PET-MAD-S 1.6 (machine-learned potential) gives Sc4Hf3TiIr6 (space group Cm) a volume of 18.6 Å³/atom.
r2SCAN+rVV10 gives PbGe2Br6 (space group C2/m, monoclinic) a mean electron effective mass of 0.41 m_e.